DFT results

DFT (r2SCAN) gives the (013) surface of SrAu2P4 (Fddd) (ending in P over P and SrAu2) a vacuum work function of 4.53 eV.

DFT (r2SCAN) gives dilute-limit Al incorporation in C4NSc8 (R-3m) (remark: it replaces Sc; with a chemical potential of -0.36 eV for the replaced atom) a solution enthalpy referenced to the pure solute element of -0.30 eV.

DFT (r2SCAN) predicts that intermetallic MnPd12Ag3 (P4/mmm) has a μ_Mn of 4.18 Bohr magnetons.

r2SCAN+rVV10 predicts that the (001) surface of copper zinc gallium telluride Cu2ZnGaTe4 (I-42m) (half a plane of Cu termination above 2 Te) has a mean in-plane tensile surface stress of 0.4 N/m.